Calculated properties

When an In atom (bonded to 6 O; 3.50 Å from the defect) at an O vacancy (charge 0; the missing O was bonded to 1 In and 2 Ga; nearest metals In at 1.4 Å, Ga at 1.8 Å, Ga at 2.3 Å, In at 3.5 Å and In at 3.5 Å) in amorphous In-Ga-Zn oxide (In:Ga:Zn = 3:1:1) is calculated with HSE06 on r2SCAN geometries (remark: such values missed their lab check, which had only other elements; a learned potential made the glass; it may ionize in a larger cell), the ¹¹⁵In NQCC (C_Q) is -258 MHz.

We ran r2SCAN meta-GGA on an In atom (bonded to 4 O; to 5 O without the defect; 2.42 Å from the defect) at an O vacancy with one H 2.3 Å away (charge -1; as H on metal; the missing O was bonded to 1 In and 4 Zn; the metals nearest to the vacant site are Zn at 1.5 Å, Zn at 1.7 Å, Zn at 2.0 Å, Zn at 2.4 Å and In at 2.4 Å) in amorphous indium-zinc oxide (1:5 In:Zn) (remark: such values missed their lab check, which had only other elements; a learned potential made the glass; it may ionize in a larger cell; metals trap two of the electrons, and in HSE06 such forms are almost never as stable as charge +1) and found that its ¹¹⁵In NQCC (C_Q) is 151 MHz and its quadrupolar asymmetry is 0.57.

We ran HSE06 on r2SCAN geometries on an In atom (bonded to 6 O; 3.84 Å from the defect) at an O vacancy holding one H (charge -1; as H on metal; the missing O was bonded to 3 In; nearest metals In at 1.7 Å, In at 1.9 Å, In at 2.3 Å, Zn at 3.0 Å and In at 3.8 Å) in amorphous indium-zinc oxide (5:1 In:Zn) (remark: such values missed their lab check, which had only other elements; a learned potential made the glass; it may ionize in a larger cell; metals trap two of the electrons, and in HSE06 such forms are almost never as stable as charge +1) and found that its ¹¹⁵In NQCC (C_Q) is -168 MHz.

We ran LAK on r2SCAN geometries on an In atom (with a share of the trapped electrons; neighbours O at 2.15, 2.17 and 2.23 Å; nearest metal In at 2.86 Å; 3.82 Å from the defect) at interstitial H (charge -1; as a hydroxyl; nearest metals Ga at 2.5 Å, Ga at 2.6 Å, Ga at 2.8 Å, Ga at 3.0 Å and Ga at 3.2 Å) in amorphous indium-gallium oxide (1:5 In:Ga) (remark: such values missed their lab check, which had only other elements; a learned potential made the glass; metals trap two of the electrons, and in HSE06 such forms are almost never as stable as charge +1; includes a lasting rearrangement of the glass) and found that its ¹¹⁵In NQCC (C_Q) is -304 MHz and its quadrupolar asymmetry is 0.79.